First-principles data

monoclinic ZrO₂ (space group P2₁/c, No. 14), Ge_{Zr}-Nb_{Zr} associate, charge state -1 by r2SCAN (remark: such values missed their lab check, which had only other elements) => initial-state Zr 3d binding-energy shift from the perfect crystal (one atom 2.9 Å from the defect's centre) -0.05 eV, initial-state Zr 3d binding-energy shift from the perfect crystal (one atom 4.3 Å from the defect's centre) -0.27 eV, initial-state Zr 3d binding-energy shift from the perfect crystal (one atom 4.8 Å from the defect's centre) -0.27 eV